- Ir3Ge2Te [P21/c], (100) surface: DFT-LDA vacuum work function 4.86 eV
- ScFe [Pm-3m], (110) surface: r²SCAN vacuum work function 3.65 eV
- GeNi3(0001) slab [P6_3/mmc], no spin: r²SCAN vacuum work function 4.96 eV
- Os5ScZr4(10-1) slab [C2/m]: r²SCAN vacuum work function 3.67 eV
- AuBi2O7Pt(001) slab [Imma]: r²SCAN vacuum work function 4.93 eV
- BiSb2Te3(0001) slab [P-3m1]: r2SCAN+rVV10 vacuum work function 4.55 eV
- TiTe3 [P21/m], (10-2) surface: r2SCAN+rVV10 vacuum work function 4.61 eV
- A15 W3Si [Pm-3n], (221) surface: r²SCAN vacuum work function 4.31 eV
- Mn3Bi2Sb [P63/mmc], (21-30) surface: r²SCAN vacuum work function 4.29 eV
- CaMnB4 [P4/mmm], (201) surface: r²SCAN vacuum work function 3.32 eV
- AlCoGa(101) slab [Pnma], no spin: r²SCAN vacuum work function 4.14 eV
- B4OSc3(0001) slab [P6_3/mmc]: r²SCAN vacuum work function 4.14 eV
- AlCaCu2(10-11) slab [R-3m]: r²SCAN vacuum work function 2.66 eV
- LaPrFeN2 [Pnma], (210) surface: r²SCAN vacuum work function 2.53 eV
- Ag5InSn(010) slab [C2/c]: r²SCAN vacuum work function 4.49 eV
- Al3Ni2Si(112) slab [P-4m2], no spin: r²SCAN vacuum work function 4.62 eV